DFT results

## Pca2₁ Hf0.5Zr0.5O2 with 3.12% Mn on cation sites, compensated by vacancies on 1.56% of O sites, zero stress, single Zr16Hf15MnO63 SQS, single domain, axis 1 ∥ long axis, axis 3 ∥ P (fluorite reference)
r2SCAN results
remark: not checked against measurements
C44: 84 GPa
C55: 80 GPa
C66: 118 GPa

## polar orthorhombic (space group No. 29) Hf0.5Zr0.5O2 co-substituted with Y (12.5% of cation sites) and Ce (6.25% of cation sites) plus compensating O-site vacancies (3.12% of O sites), zero stress, single Hf13Zr13Y4Ce2O62 SQS, single domain, axis 1 ∥ long axis, axis 3 ∥ P (fluorite reference)
HSE06 results
remark: not checked against measurements; the polar phase is strongly distorted; a more distorted form of the stress-free polar phase is lower
C44: 72 GPa
C55: 58 GPa
C66: 79 GPa

## polar o-ZrO2 co-doped on the cation sublattice with Ga (3.12%) and Ta (3.12%), zero stress, single Zr30GaTaO64 SQS, single domain, axis 1 ∥ long axis, axis 3 ∥ P (fluorite reference)
PBEsol results
remark: not checked against measurements
C44: 78 GPa
C55: 79 GPa
C66: 114 GPa

## polar orthorhombic (Pca21) Hf0.5Zr0.5O2 with La on 6.25% of the cation sites and Ta on 6.25% of the cation sites, stress-free, one quasi-random Hf14Zr14La2Ta2O64 cell, single domain, axis 1 the long one and 3 along the polarization as counted from fluorite
r2SCAN+rVV10 results
remark: not checked against measurements
C44: 87 GPa
C55: 85 GPa
C66: 123 GPa

## polar o-HfO2 co-doped on the cation sublattice with La (6.25%) and Nb (6.25%), zero stress, single Hf28La2Nb2O64 SQS, single domain, axis 1 ∥ long axis, axis 3 ∥ P (fluorite reference)
PBEsol results
remark: not checked against measurements
C44: 85 GPa
C55: 82 GPa
C66: 120 GPa

## Pca2₁ HfO2 with 6.25% Y on cation sites, compensated by vacancies on 1.56% of O sites, (111) thin film under -1% epitaxial strain, equal biaxial, one Hf30Y2O63 SQS supercell, single-domain, Cartesian 1 along the longest lattice vector of the polar cell, 3 along +P with fluorite as the zero of polarization
r2SCAN results
remark: not checked against measurements
C44: 92 GPa
C55: 86 GPa
C66: 126 GPa

## Pca2₁ HfO2 with 6.25% Mg on cation sites, compensated by vacancies on 3.12% of O sites, (111) thin film under +2% epitaxial strain, equal biaxial, one Hf30Mg2O62 SQS supercell, single-domain, Cartesian 1 along the longest lattice vector of the polar cell, 3 along +P with fluorite as the zero of polarization
r2SCAN results
remark: not checked against measurements
C44: 70 GPa
C55: 56 GPa
C66: 88 GPa

## Mo-substituted orthorhombic Pca2_1 HfO2 (Mo on 12.5% of cation sites) compensated by vacancies on 6.25% of cation sites, zero stress, single Hf26Mo4O64 SQS, single domain, axis 1 ∥ long axis, axis 3 ∥ P (fluorite reference)
PBEsol results
remark: not checked against measurements
C44: 64 GPa
C55: 45 GPa
C66: 90 GPa

## layer-ordered lanthanum-substituted ZrO2 in the polar oIII phase (Pca2_1, 12.5 cat.% dopant filling consecutive cation planes in turn normal to a, compensated by V_O on 3.12% of the O sublattice), zero stress, Zr28La4O62 supercell, single domain, axis 1 ∥ long axis, axis 3 ∥ P (fluorite reference)
r2SCAN results
remark: not checked against measurements; a more distorted form of the stress-free polar phase is lower
C44: 59 GPa
C55: 51 GPa
C66: 65 GPa

## polar orthorhombic (Pca21) ZrO2 with Ge on 6.25% of the cation sites, (111) film at +2% biaxial strain, one quasi-random Zr30Ge2O64 cell, single domain, axis 1 the long one and 3 along the polarization as counted from fluorite
PBEsol results
remark: not checked against measurements
C44: 69 GPa
C55: 22 GPa
C66: 74 GPa

## Pca2₁ Hf0.5Zr0.5O2 with 6.25% Eu on cation sites, compensated by vacancies on 1.56% of O sites, zero stress, single Hf15Zr15Eu2O63 SQS, single domain, axis 1 ∥ long axis, axis 3 ∥ P (fluorite reference)
r2SCAN+rVV10 results
remark: not checked against measurements
C44: 87 GPa
C55: 82 GPa
C66: 117 GPa

## polar orthorhombic (Pca21) Hf0.5Zr0.5O2, (001) thin film under -2% epitaxial strain, equal biaxial, one Hf16Zr16O64 SQS supercell, single-domain, Cartesian 1 along the longest lattice vector of the polar cell, 3 along +P with fluorite as the zero of polarization
LDA results
remark: not checked against measurements
C44: 94 GPa
C55: 108 GPa
C66: 155 GPa

## Pca2₁ HfO2 with 3.12% Ba on cation sites, compensated by vacancies on 1.56% of O sites, (111) thin film under +1% epitaxial strain, equal biaxial, one Hf31BaO63 SQS supercell, single-domain, Cartesian 1 along the longest lattice vector of the polar cell, 3 along +P with fluorite as the zero of polarization
LDA results
remark: not checked against measurements
C44: 90 GPa
C55: 88 GPa
C66: 122 GPa

## Pca2₁ ZrO2 with 6.25% Lu on cation sites, compensated by vacancies on 1.56% of O sites, (001) thin film under +2% epitaxial strain, equal biaxial, one Zr30Lu2O63 SQS supercell, single-domain, Cartesian 1 along the longest lattice vector of the polar cell, 3 along +P with fluorite as the zero of polarization
r2SCAN+rVV10 results
remark: not checked against measurements
C44: 77 GPa
C55: 62 GPa
C66: 92 GPa

## HfO2 (Pca2₁) doped with Ce at 12.5% of the cation sublattice, (111) thin film under 0% epitaxial strain, equal biaxial, one Hf28Ce4O64 SQS supercell, single-domain, Cartesian 1 along the longest lattice vector of the polar cell, 3 along +P with fluorite as the zero of polarization
LDA results
remark: not checked against measurements
C44: 89 GPa
C55: 88 GPa
C66: 125 GPa

## polar o-ZrO2 co-doped on the cation sublattice with Ca (3.12%) and Ta (6.25%), zero stress, single Zr29Ta2CaO64 SQS, single domain, axis 1 ∥ long axis, axis 3 ∥ P (fluorite reference)
r2SCAN+rVV10 results
remark: not checked against measurements
C44: 86 GPa
C55: 88 GPa
C66: 125 GPa

## polar o-ZrO2 co-doped on the cation sublattice with Ba (3.12%) and Nb (6.25%), zero stress, single Zr29Nb2BaO64 SQS, single domain, axis 1 ∥ long axis, axis 3 ∥ P (fluorite reference)
PBEsol results
remark: not checked against measurements
C44: 76 GPa
C55: 78 GPa
C66: 111 GPa

## Pca2₁ ZrO2 with 6.25% Sc on cation sites, compensated by vacancies on 1.56% of O sites, (111) thin film under -1% epitaxial strain, equal biaxial, one Zr30Sc2O63 SQS supercell, single-domain, Cartesian 1 along the longest lattice vector of the polar cell, 3 along +P with fluorite as the zero of polarization
r2SCAN+rVV10 results
remark: not checked against measurements
C44: 83 GPa
C55: 87 GPa
C66: 120 GPa

## Pca2₁ HfO2 with 6.25% Er on cation sites, compensated by vacancies on 1.56% of O sites, zero stress, single Hf30Er2O63 SQS, single domain, axis 1 ∥ long axis, axis 3 ∥ P (fluorite reference)
r2SCAN results
remark: not checked against measurements
C44: 90 GPa
C55: 81 GPa
C66: 121 GPa

## polar orthorhombic (Pca21) Hf0.5Zr0.5O2 with Ti on 6.25% of the cation sites, (111) film at -3% biaxial strain, one quasi-random Hf15Zr15Ti2O64 cell, single domain, axis 1 the long one and 3 along the polarization as counted from fluorite
r2SCAN+rVV10 results
remark: not checked against measurements
C44: 94 GPa
C55: 105 GPa
C66: 145 GPa

## Pca2₁ HfO2 with 3.12% Be on cation sites, compensated by vacancies on 1.56% of O sites, (111) thin film under +2% epitaxial strain, equal biaxial, one Hf31BeO63 SQS supercell, single-domain, Cartesian 1 along the longest lattice vector of the polar cell, 3 along +P with fluorite as the zero of polarization
r2SCAN results
remark: not checked against measurements
C44: 83 GPa
C55: 49 GPa
C66: 96 GPa

## Pca2₁ HfO2 with 6.25% Gd on cation sites, compensated by vacancies on 1.56% of O sites, (001) thin film under +1% epitaxial strain, equal biaxial, one Hf30Gd2O63 SQS supercell, single-domain, Cartesian 1 along the longest lattice vector of the polar cell, 3 along +P with fluorite as the zero of polarization
r2SCAN+rVV10 results
remark: not checked against measurements
C44: 89 GPa
C55: 78 GPa
C66: 114 GPa

## polar orthorhombic (Pca21) Hf0.5Zr0.5O2 with Gd on 3.12% of the cation sites, Sc on 3.12% of the cation sites and compensating vacancies on 1.56% of the O sites, stress-free, one quasi-random Hf15Zr15GdScO63 cell, single domain, axis 1 the long one and 3 along the polarization as counted from fluorite
HSE06 results
remark: not checked against measurements
C44: 88 GPa
C55: 77 GPa
C66: 114 GPa

## polar orthorhombic (Pca21) ZrO2 with Ce on 6.25% of the cation sites, with the dopants filling adjacent cation planes in turn, normal to the polar phase's b axis, stress-free, Zr30Ce2O64 cell, single domain, axis 1 the long one and 3 along the polarization as counted from fluorite
HSE06 results
remark: not checked against measurements
C44: 87 GPa
C55: 78 GPa
C66: 115 GPa